Calculated properties

A neutral vacancy on the Hg sublattice in tetragonal CsHgF3 [P4/mmm, no. 123] (under -1.2% of biaxial strain in the (001) plane, 30-atom cell) was studied in PBEsol (remark: doubtful), where its total magnetic moment per cell equals 0.406 μ_B and its highest spin moment of any atom equals 0.038 μ_B. A neutral vacancy on the Si sublattice in stishovite (SiO2) (24-atom cell) was studied in LAK, where its total magnetic moment per cell equals 3.944 μ_B and its highest spin moment of any atom equals 0.540 μ_B. Neutral antisite Nb on the Y sublattice (site 2 of 2) in monoclinic ordered YTa0.5Nb0.5O4 [C2, no. 5] (24-atom cell) was studied in r2SCAN, where its total magnetic moment per cell equals 2 μ_B and its highest spin moment of any atom equals 1.409 μ_B. A neutral vacancy on the Ga sublattice (site 3 of 7) in triclinic ordered In0.125Ga0.875As [P1, no. 1] (32-atom cell) was studied in r2SCAN (remark: doubtful), where its total magnetic moment per cell equals 0.333 μ_B and its highest spin moment of any atom equals 0.082 μ_B.